Calculated properties

formula & method & remark & shortest Ta-N distance (adsorbate Ta, surface N) [Å] & shortest bond from adsorbate Ta to surface Ta [Å] & shortest N-Ta distance (adsorbate N, surface Ta) [Å] & intramolecular Ta–F bond length of the adsorbed species [Å] & intramolecular F–H bond length of the adsorbed species [Å] & intramolecular Ta–N bond length of the adsorbed species [Å] \\
\hline
Ta(HF)(NH) adsorbed on the nitrogen-terminated (10-11) face of epsilon-phase TaN & rev-vdW-DF2 & some starts fell apart, so it may be short-lived & 2.02 & 2.66 & 2.13 & 2.63 & 1.01 & 2.03 \\